First-principles data

crystal & space group & theory & volume [Å³ per atom] \\
\hline
CrMnO$_{3}$ & P$\bar{1}$, #2 & r2SCAN+U & 10.0 \\
CrB-type GaLa & Cmcm, #63 & r²SCAN & 28.0 \\
Au$_{2}$PdPt & P4/mmm, #123 & r²SCAN & 16.2 \\
C22H14Br2F4N6O2Zn & C2 & r2SCAN+rVV10 & 11.1 \\